Simulation summary

compound & symmetry & case & theory & remark & lattice strain perpendicular to the (100) planes [%] \\
\hline
LaSrO4 & Cm, #8 & +1.5% biaxial strain in the (100) plane & DFT (r2SCAN) & - & -1.582 \\
Ag3SiF7 & Cm, #8 & +4.5% biaxial strain in the (100) plane & DFT-PBEsol & doubtful: the result may have an error that comes from the set-up or the analysis & -6.714 \\